| compound | space group | functional | interband ε2 (0.5 eV) | interband ε2 (0.75 eV) | interband ε2 (1 eV) | interband ε2 (1.25 eV) | interband ε2 (1.5 eV) | interband ε2 (2 eV) |
|---|---|---|---|---|---|---|---|---|
| Sn₄GaMg₃Sr₂ | P4̄m2, #115 | r2SCAN | 25 | 9.0 | 11 | 12 | 14 | 20 |
| CuSrBaSi₃ | Fmmm, #69 | r2SCAN | 12 | 13 | 22 | 12 | 13 | 9.8 |